| Formula | System | Theory | Cr-N(ring) coordination bond length [Å] | Bond distance between chromium and the hydroxyl oxygen [Å] | Shortest Cr–O(water) distance [Å] | Maximum Cr–O(water) bond length [Å] |
|---|---|---|---|---|---|---|
| aqueous [Cr(C3H4N2)(OH)(H2O)4]²⁺ | octahedral, quartet, ligand bound by 1 ring N, protonated at ring N; ligand, in any protonation state: pyrazole | B3LYP-D4/C-PCM with no outer waters | 2.022 | 1.864 | 2.028 | 2.078 |